Computed values

Mg₂TiN₂ (space group P-3m1) | r²SCAN+rVV10 | E_f: -1.23 eV/atom
OsBe7Ge8As16 (space group P1), (011) surface | r2SCAN meta-GGA | surface formation energy: 0.76 J/m^2
ZrSnO₄ (space group P2/c), (11-1) surface plane | r2SCAN meta-GGA | molecular H₂ adsorption energy (DFT, r2SCAN): -0.18 eV
LiLaSb (space group P6₃/mmc) | r²SCAN+rVV10 | net magnetization: 0.18 μB/atom
Sc₂GeTe₄ (space group C2/m), (100) surface plane | r²SCAN+rVV10 | electron affinity (semilocal DFT): 4.41 eV | semilocal ionisation potential IP = E_vac − E_V: 4.87 eV
BaCr₂As₂ (space group I4/mmm) | r2SCAN meta-GGA | density ρ: 5.75 g/cm³ | formation energy ΔE_cp relative to the most competing phases: -62 meV per atom | cohesive energy E_c: 3.69 eV/atom | DOS(E_F): 0.56 per eV per atom
YAl3N4 (space group Cm), Be on Al's site | r²SCAN, against HSE06's band edges | donor depth below E_c: 2.83 eV | energy separation between the deepest defect level and the nearest band edge: 1.18 eV | acceptor level above the VBM: 1.18 eV
zinc-blende MgSe (space group F-43m), (110) surface | HSE06, as a correction to r²SCAN+rVV10 | HSE06 depth of the valence band maximum below the vacuum level: 6.88 eV | HSE06 electron affinity: 3.20 eV
wolframite InTaO4 (space group P2/c), interstitial S | the study of a defect (r²SCAN, against HSE06's band edges) | mid-gap defect formation energy in the most favourable chemical-potential limit: 4.56 eV | interstitial E_f at E_F = E_g/2 (elemental chemical potential): 4.56 eV
Pd₈Si (space group I4/mmm), (411) surface plane | r2SCAN meta-GGA | surface formation energy: 1.48 J/m^2
Mn₃AlC (space group Pm-3m) | r2SCAN meta-GGA | net magnetization: 0.00 μB/atom [measured: saturation moment per atom 0.75 μB (cubic perovskite)]
Bi5Ga2O12 (space group C2/m) | r2SCAN meta-GGA | mean atomic volume: 13.5 Å³/atom
Lu₅Ga₃ (space group P6₃/mcm), (21-31) surface plane | r2SCAN meta-GGA | work function: 3.64 eV
aluminium sulfide (Al₂S₃) (space group Cc) | DD-r²SCANH | calculated energy gap: 4.83 eV [measured: Al2S3 (α, P61): band gap 4.1 eV (300 K)]
AgMg₂AlSe₄ (space group Pmn2₁) | HSE06 hybrid DFT | mean atomic volume: 25.7 Å³/atom
Sr₃Co₂O₇ (space group Ccce) | r2SCAN meta-GGA (remark: the magnetic order is undecided) | max. atomic moment: 1.95 Bohr magnetons | magnetization: 0.40 T | absolute spin polarisation at the Fermi level: 11 % | energy of the lowest non-ferromagnetic order relative to the ferromagnetic state: 0.0 meV per magnetic atom
Ag5SbS4 (space group Cmc21) | r2SCAN meta-GGA | density ρ: 6.17 g/cm³ | formation energy ΔE_cp relative to the most competing phases: 8 meV per atom | cohesive energy E_c: 3.05 eV/atom [measured: density 6.2 g/cm³ (stephanite, specific gravity of mineral)]
CsInF₃ (space group Fm-3m) | an optimally tuned hybrid (PBE-based, with a spin-orbit correction) | excess of the minimum direct energy gap over E_g as predicted by the optimally tuned hybrid: 0.36 eV
PdCd (space group P4/mmm), (211) surface plane | r2SCAN meta-GGA | work function: 4.19 eV
NiZr2N2 (space group I4/mmm), (001) surface, slab: large | RPBE | E_ads(H) from RPBE: 0.337 eV
K2NiF4-type calcium orthogermanate | r²SCAN+rVV10 | density ρ: 4.46 g/cm³ | formation energy ΔE_cp relative to the most competing phases: 71 meV per atom | cohesive energy E_c: 5.62 eV/atom [measured: density 4.42 g/cm³ (K2NiF4 type, 298 K, X-ray density, X-ray powder diffraction)]
Ca₂Co₁₂Si₇ (space group P-6) | r2SCAN meta-GGA | incompressibility: 162 GPa
Ca2CoGe2O7 (space group P-421m) | HSE06 hybrid DFT | net magnetization: 0.00 μB/atom
Mg₃SeS₂ (space group P-3m1) | HSEsol | mean atomic volume: 18.1 Å³/atom
MnCo5 (space group P-62m) | r2SCAN meta-GGA | density ρ: 8.60 g/cm³ | formation energy ΔE_cp relative to the most competing phases: 160 meV per atom | cohesive energy E_c: 4.39 eV/atom | DOS(E_F): 0.71 per eV per atom
palladium sulfite (PdSO₃) (space group P2₁/m), (100) surface plane | r²SCAN+rVV10 | ionization potential: 7.08 eV
Ca₄Ta₂O₉ (space group P-3c1) | r2SCAN meta-GGA | r2SCAN electronic dielectric constant: 3.64
PaAu2 (space group P6/mmm), no spin | r²SCAN+rVV10 | mean atomic volume: 20.2 Å³/atom
Cu2CdO4 (space group I41/a) | the study of doping limits (r²SCAN, against HSE06's band edges) | n-type dopability limit below the conduction-band minimum (CBM): -1.55 eV | E_F − E_V at the p-type doping limit: 0.19 eV | minimum of the electron and hole doping limits: -1.55 eV
CuTiTe₂ (space group P2₁/m), (10-1) surface plane | r2SCAN meta-GGA | surface formation energy: 0.22 J/m^2
La4Ga2O9 (space group P21/c) | the study of doping limits (r²SCAN, against HSE06's band edges) | n-type dopability limit below the conduction-band minimum (CBM): 1.12 eV | E_F − E_V at the p-type doping limit: 1.21 eV
NaCl-type zirconium monoboride | r2SCAN meta-GGA | E_f: -0.44 eV/atom